Simulation summary

r²SCAN run on Zn₄CuRh₃ (I4/mmm) finished: interband ε2 (0.5 eV) = 27, interband ε2 (0.75 eV) = 24, interband ε2 (1 eV) = 29, interband ε2 (1.25 eV) = 28, interband ε2 (1.5 eV) = 26, interband ε2 (2 eV) = 18
r2SCAN+U run on PuAgSr₂O₆ (C2/m) finished: calculated band gap = 1.1 eV